{"compound": "monoclinic BiBr6In", "space_group": "C2, No. 5", "method": "r²SCAN+rVV10 shifted to the HSE06 gap", "refractive index at 589 nm nearly normal to the ab plane": 2.20, "n(589 nm) at 5° from the a axis": 2.25, "RI at 589 nm (along b)": 2.26}
{"compound": "K2Zn2Be2Si3O11", "space_group": "Imma", "method": "r²SCAN shifted to the HSE06 gap", "refractive index at 589 nm for light polarized along a": 1.64, "RI at 589 nm (along b)": 1.62, "c-axis refractive index at 589 nm": 1.62}
{"compound": "monoclinic BrLi3Mg2O6", "space_group": "C2/m, No. 12", "method": "r²SCAN shifted to the HSE06 gap", "c-axis refractive index at 589 nm": 2.37, "index of refraction for 589 nm light polarized perpendicular to the bc-plane": 2.43, "RI at 589 nm (along b)": 2.44}
{"compound": "triclinic C26H28CdN4O8", "space_group": "P-1, No. 2", "method": "r²SCAN+rVV10 shifted to the HSE06 gap", "refractive index at 589 nm nearly normal to the bc plane": 1.64, "index of refraction at 9° to the b-axis for a wavelength of 589 nm": 1.76, "index of refraction at 589 nm for light polarized 6° from the c-axis": 1.96}
{"compound": "orthorhombic Cd3K2Te4", "space_group": "Pnma, No. 62", "method": "r²SCAN+rVV10 shifted to the HSE06 gap", "refractive index at 589 nm for light polarized along a": 2.70, "RI at 589 nm (along b)": 2.67, "c-axis refractive index at 589 nm": 2.82}
{"compound": "monoclinic DyN3O9", "space_group": "P21/c, No. 14", "method": "r²SCAN+rVV10 shifted to the HSE06 gap", "RI at 589 nm (along b)": 1.67, "n(589 nm) at 35° from the a axis": 1.69, "index of refraction at 589 nm for light polarized 38° from the c-axis": 1.81}
{"compound": "rhombohedral ordered PbTe0.5S0.5", "space_group": "R-3m, No. 166", "method": "r²SCAN shifted to the HSE06 gap+SOC", "ordinary index no at 589 nm (E ⊥ c)": 5.25, "c-axis refractive index at 589 nm": 5.51}
{"compound": "monoclinic C14H12CuN4O4", "space_group": "P21/c, No. 14", "method": "r²SCAN+rVV10 shifted to the HSE06 gap", "RI at 589 nm (along b)": 1.67, "n(589 nm) at 42° from the a axis": 1.77, "index of refraction at 589 nm for light polarized 24° from the c-axis": 1.92}
{"compound": "monoclinic Br4Cs2S2U", "space_group": "C2/m, No. 12", "method": "r²SCAN shifted to the HSE06 gap+SOC", "index of refraction at 589 nm for light polarized 28° from the c-axis": 2.07, "RI at 589 nm (along b)": 2.08, "n(589 nm) at 30° from the a axis": 2.32}
{"compound": "orthorhombic Ag3RbSe5Sm2", "space_group": "Cmcm, No. 63", "method": "r²SCAN+rVV10 shifted to the HSE06 gap", "refractive index at 589 nm for light polarized along a": 2.97, "RI at 589 nm (along b)": 2.92, "c-axis refractive index at 589 nm": 3.09}
{"compound": "monoclinic O7Si2ThYb", "space_group": "C2, No. 5", "method": "r²SCAN shifted to the HSE06 gap", "refractive index at 589 nm nearly normal to the ab plane": 1.98, "RI at 589 nm (along b)": 2.13, "n(589 nm) at 6° from the a axis": 2.21}
{"compound": "trigonal GaGeSe3", "space_group": "P-31m, No. 162", "method": "r²SCAN+rVV10 shifted to the HSE06 gap", "ordinary index no at 589 nm (E ⊥ c)": 3.89, "c-axis refractive index at 589 nm": 3.12}
{"compound": "monoclinic K3NpTe6Ti2", "space_group": "C2/m, No. 12", "method": "r²SCAN+rVV10 shifted to the HSE06 gap", "index of refraction at 32° to the b-axis for a wavelength of 589 nm": 1.85, "n(589 nm) at 32° from the a axis": 2.36, "refractive index at 589 nm normal to the ab plane": 2.61}
{"compound": "orthorhombic ClCuH6NO6Se2", "space_group": "Pnma, No. 62", "method": "r²SCAN shifted to the HSE06 gap", "refractive index at 589 nm for light polarized along a": 1.80, "RI at 589 nm (along b)": 1.71, "c-axis refractive index at 589 nm": 1.75}
{"compound": "MgZnSi2O6", "space_group": "C2/c", "method": "r²SCAN shifted to the HSE06 gap", "n(589 nm) at 12° from the a axis": 1.65, "RI at 589 nm (along b)": 1.66, "index of refraction at 589 nm for light polarized 33° from the c-axis": 1.69}
{"compound": "hexagonal BaCaSn", "space_group": "P63mc, No. 186", "method": "r²SCAN shifted to the HSE06 gap", "ordinary index no at 589 nm (E ⊥ c)": 3.38, "c-axis refractive index at 589 nm": 4.35}
{"compound": "triclinic H3O16P4W2", "space_group": "P1, No. 1", "method": "r²SCAN+U shifted to the HSE06 gap", "index of refraction at 589 nm for light polarized 35° from the c-axis": 1.71, "index of refraction at 36° to the b-axis for a wavelength of 589 nm": 1.87, "n(589 nm) at 6° from the a axis": 2.02}
{"compound": "orthorhombic ClLa6N3S4", "space_group": "Pnma, No. 62", "method": "r²SCAN shifted to the HSE06 gap", "refractive index at 589 nm for light polarized along a": 2.62, "RI at 589 nm (along b)": 2.60, "c-axis refractive index at 589 nm": 2.66}
{"compound": "HgV2(P2O7)2", "space_group": "P-1", "method": "r²SCAN+U shifted to the HSE06 gap", "n(589 nm) at 39° from the a axis": 1.77, "index of refraction at 49° to the b-axis for a wavelength of 589 nm": 1.80, "index of refraction at 42° to the b-axis for a wavelength of 589 nm": 1.86}
{"compound": "C2H4N8O6", "space_group": "P-1", "method": "r²SCAN+rVV10 shifted to the HSE06 gap", "index of refraction at 589 nm for light polarized 18° from the c-axis": 1.67, "index of refraction at 36° to the b-axis for a wavelength of 589 nm": 1.77, "n(589 nm) at 38° from the a axis": 1.86}
{"compound": "monoclinic AcN4PaSr2", "space_group": "P2/m, No. 10", "method": "r²SCAN shifted to the HSE06 gap", "index of refraction for 589 nm light polarized perpendicular to the bc-plane": 2.72, "RI at 589 nm (along b)": 2.91, "c-axis refractive index at 589 nm": 2.93}
{"compound": "monoclinic CLiO7PZr", "space_group": "P21, No. 4", "method": "r²SCAN shifted to the HSE06 gap", "RI at 589 nm (along b)": 1.57, "index of refraction for 589 nm light polarized perpendicular to the bc-plane": 1.59, "c-axis refractive index at 589 nm": 1.61}
{"compound": "TlPuCl6", "space_group": "R-3", "method": "r²SCAN+rVV10 shifted to the HSE06 gap", "ordinary index no at 589 nm (E ⊥ c)": 2.06, "c-axis refractive index at 589 nm": 2.13}
{"compound": "rhombohedral N2SrTh", "space_group": "R-3m, No. 166", "method": "r²SCAN shifted to the HSE06 gap+SOC", "ordinary index no at 589 nm (E ⊥ c)": 2.88, "c-axis refractive index at 589 nm": 2.69}